First-principles data

With r²SCAN with spin-orbit coupling, we obtain for orthorhombic TlIn3AsP3 (space group Pmm2, No. 25) a spin splitting at the bottom of the conduction band with the r2SCAN meta-GGA of 1 meV, a Rashba parameter at the conduction band minimum (r2SCAN) of 0.32 eV Å, a single-axis share of the spin texture at the conduction band minimum in r²SCAN of 53 %, an overall uniaxial spin fraction at the conduction band minimum in r²SCAN of 53 % and a valley splitting at the valence band maximum (r2SCAN) of 0.000 meV.